indium arsenide, Ti-for-In substitution (Ti_In) / DD-RSH-CAM (remark: spin-orbit coupling matters here, and is left out; less sure for a partly filled d or f shell; this method missed its lab check) / (+1/0) donor level above the valence band 0.12 eV / (+1/0) donor level below the conduction band 0.41 eV
HfIr3 [Pm-3m], (110) surface orientation, [001] transport direction, no grain boundaries, purely diffuse surface scattering / r²SCAN + a Boltzmann size-effect model (remark: not checked against measurements; its bulk resistivity comes from a calculation that missed its lab check) / ρ(295 K) of a square wire, w = h = 5 nm 28.7 μΩ cm / ρ(295 K) of a square wire, w = h = 10 nm 19.6 μΩ cm / ρ(295 K) of a square wire, w = h = 20 nm 15.0 μΩ cm
a-SiO2 with an OH site density of 4.1 sites/nm², reaction O-[C3H9Si]* + AlMe3 → O-AlMe2* + [C3H9Si]Me (AlMe3 = trimethylaluminium) at a full inhibitor layer of (dimethylamino)trimethylsilane (bound by SiMe3(NMe2) + H* → SiC3H9* + C2H7N; 2.8 per nm²), less one molecule per cell,, 10 Pa gas pressure, 1.45 nm² cell / transition-state theory on rev-vdW-DF2//r²SCAN+rVV10 (remark: not checked against measurements; one patch of a glass that a learned potential made; the slab has a lower form; with estimated vibrations) / log10 of the net rate per site in s⁻¹ at 150 °C, for this reaction in the absence of competing ones -18.6 / log10 of the net rate per site in s⁻¹ at 250 °C, for this reaction in the absence of competing ones -15.4 / log10 of the net rate per site in s⁻¹ at 350 °C, for this reaction in the absence of competing ones -13.2
pristine Cu(111), reaction HfCp2Cl2 → Hf(C5H5)2Cl* + Cl* (HfCp2Cl2 = dichlorobis(cyclopentadienyl)hafnium) at a full inhibitor layer of acetylacetone (enol) (bound by Hacac → C5H7O2* + ½ H2; 2.7 per nm²), less one molecule per cell,, 10 Pa gas pressure, 1.48 nm² cell / transition-state theory on rev-vdW-DF2//r²SCAN+rVV10 (remark: not checked against measurements; a lower path may exist; the inhibitors move aside, over an unknown barrier; with estimated vibrations) / Arrhenius activation energy referenced to the adsorbed state at 250 °C 0.73 eV / log10 of the rate constant from the adsorbed state in s⁻¹ at 250 °C 5.5 / log10 of the backward rate constant (s⁻¹) at 250 °C 11.8 / log10 of the site-normalised forward rate (s⁻¹) at 250 °C, reverse step neglected -1.1
LaRuSi3 [I4mm], r2SCAN structure / r²SCAN + Boltzmann transport with a constant mean free path (remark: not checked against measurements) / orbital contribution to the transverse MR ratio (3-axis avg., B·λ = 100 T·nm) 0.53 % / orbital contribution to the transverse MR ratio (3-axis avg., B·λ = 1000 T·nm) 23 % / longitudinal orbital magnetoresistance Δρ/ρ at Bℓ = 100 T nm, averaged over three axes 0.13 % / longitudinal orbital magnetoresistance Δρ/ρ at Bℓ = 1000 T nm, averaged over three axes 4.9 %
free-standing defect-free H-phase MoS2 monolayer with one Ni adatom, at 4% biaxial tensile strain / RPBE on r²SCAN+rVV10 geometries (remark: the same calculation in r2SCAN+rVV10 missed its lab check) / binding strength at the deepest site, measured from the isolated atom (positive if bound) 2.82 eV / energy at the top of the pass-through barrier, relative to the atom far from the sheet -0.51 eV
SiHBr(ads) on Si-terminated MoSi2(112), tetragonal phase / optB88-vdW//rev-vdW-DF2 (remark: the same calculation in rev-vdW-DF2 missed its lab check) / formation energy relative to SiH4(g), HBr(g) and H2(g) -1.51 eV
gaseous ZrCpMe3, name: (cyclopentadienyl)trimethylzirconium / ωB97X-D3(BJ) / ZPE 5.101 eV